Simulation summary

1. beta-silicon nitride (space group P6_3/m), Sb on the Si site (Sb_Si), charge state -1, off-site Sb (interstitial–vacancy-like), free-carrier scattering neglected, defect concentration 1×10²⁰ cm⁻³, 300 K, RTA: PBEsol (partly with r²SCAN force constants) + T-matrix and Boltzmann transport (remark: the same calculation in r2SCAN missed its lab check on dopants that give free carriers; the defect's scattering is probably a little low; this method makes the pure crystal's conductivity far too high) ν at 50% cumulative κL 3.7 THz, phonon mean free path (MFP) at which cumulative κ reaches 50% of the total 68 nm